DFT results

With HSE06 on r2SCAN geometries, we obtain for an In atom (bonded to 4 O at 2.02 to 2.09 Å) in low-density non-crystalline InGaZnO$_{4}$ (mass density 4.75 g/cm³) (pristine, quenched model 8) (remark: such values missed their lab check, which had only other elements; a learned potential made the glass) an indium-115 quadrupolar coupling C_Q of -231 MHz.